trigonal Hg₃CrO₆ (No. 152) was studied in DFT-HSE06, where its computed bandgap equals 2.32 eV. Within G0W0 with spin-orbit coupling, rhombohedral ZnAlON (No. 160) is found to have a computed bandgap of 4.34 eV. Within DFT-HSE06, monoclinic ZnAlSiAsTe₃ (No. 8) is found to have a computed bandgap of 0.50 eV. Within DFT-HSE06, Hf2(BO4)(PO4) (I-4m2) is found to have a computed bandgap of 5.80 eV. Within DFT-HSE06, monoclinic MgPtO₃ (No. 12) is found to have a computed bandgap of 3.47 eV. HgGe2(BO3)2 (P21/c) was studied in DFT-HSE06, where its computed bandgap equals 4.23 eV. Within DD-r2SCANH, tetragonal Al₂PN (No. 122) is found to have a computed bandgap of 2.62 eV. Within DFT-HSE06, HgCd3InTe5I (R3c) is found to have a computed bandgap of 1.38 eV. Within DFT-r2SCAN, hexagonal Zr₃BeB₅ (No. 189) is found to have a computed bandgap of 0.00 eV. Within DFT-HSE06, Cu2CdGeSe2S2 (C2) is found to have a computed bandgap of 1.27 eV. trigonal AlSi₂S (No. 164) was studied in DFT-HSE06, where its computed bandgap equals 1.17 eV. Within DFT-HSE06, monoclinic Be₃SiO₅ (No. 4) is found to have a computed bandgap of 8.30 eV. Within r2SCAN+rVV10, LiAlGe6 (P-1) is found to have a computed bandgap of 0.28 eV. cubic Rb₂Pb₂O₃ (No. 199) was studied in DFT-HSE06, where its computed bandgap equals 2.57 eV. Hf2CTe (P63/mmc) was studied in DFT-r2SCAN, where its computed bandgap equals 0.00 eV. Within DFT-HSE06, Pt6SbS11 (P2/m) is found to have a computed bandgap of 0.91 eV. Within r2SCANh, orthorhombic Zn₂SnGeN₄ (No. 31) is found to have a computed bandgap of 1.80 eV. Within HSE06+D3, Sn(BF4)2 (C2) is found to have a computed bandgap of 6.78 eV. monoclinic Tl₃Ir₅Te₁₀ (No. 12) was studied in DFT-HSE06, where its computed bandgap equals 0.00 eV. Within DFT-HSE06, rhombohedral Cd₂TiNbO₆ (No. 148) is found to have a computed bandgap of 3.00 eV. Within DFT-HSE06, tetragonal Sr₄PbO₅ (No. 79) is found to have a computed bandgap of 3.77 eV. cubic Ta₂MoCo₂₀B₆ (No. 225) was studied in DFT-r2SCAN, where its computed bandgap equals 0.00 eV. Within DFT-HSE06, monoclinic SmHgW₂O₈ (No. 14) (remark: 4f levels left out) is found to have a computed bandgap of 3.89 eV. Within DFT-HSE06, rhombohedral WTe₂ (No. 166) is found to have a computed bandgap of 1.35 eV. Experiment gives WTe2 (1T', 6-layer polytype) a band gap of 0.06 eV (quantum spin Hall monolayer on bilayer graphene/6H-SiC, ARPES).